Computed values

* Ta₃MnRu₂ (space group P4/mmm, no. 123): r2SCAN N(E) within ~0.4 eV of EF 0.701 states/eV per atom
* Ru₃NiAl₆ (space group Amm2, no. 38), neutral missing Al atom (site 1 of 6), 30-atom supercell: PBEsol (remark: doubtful: the average over energy may be far from the value at the Fermi level itself, and can even change the other way) N(E) within ~0.4 eV of EF 0.373 states/eV per atom
* Sc₂MnCo₃ (space group P3̄m1, no. 164): PBEsol N(E) within ~0.4 eV of EF 0.547 states/eV per atom, spin polarization ratio near the Fermi energy 25.56 %, maximum local spin moment 3.027 μ_B
* Ti₄P₃ (space group I4̄3d, no. 220), neutral P self-interstitial, 28-atom supercell: PBEsol N(E) within ~0.4 eV of EF 0.657 states/eV per atom
* Ti₂Al₅ (space group P1̄, no. 2), neutral N in an interstitial position, 28-atom supercell: HSE06 N(E) within ~0.4 eV of EF 0.391 states/eV per atom
* V₆MoAl (space group Amm2, no. 38): r2SCAN N(E) within ~0.4 eV of EF 1.071 states/eV per atom
* Y₂Cu₂P₃ (space group P1̄, no. 2), neutral missing P atom (4-fold site), 28-atom supercell: PBEsol N(E) within ~0.4 eV of EF 0.229 states/eV per atom
* Y₅S₇ (space group C2/m, no. 12), neutral S self-interstitial, 36-atom supercell: PBEsol N(E) within ~0.4 eV of EF 0.091 states/eV per atom